Calculated properties

crystal & space group & case & functional & vacuum work function [eV] \\
\hline
zirconium monochloride (ZrCl) & P-3m1 & two-dimensional (2D) nanosheet, 3 ML & rVV10 & 4.7 \\
Mn3Fe4 & I4/mmm & (001) surface, 9.8 Å film & r2SCAN+rVV10 & 3.7 \\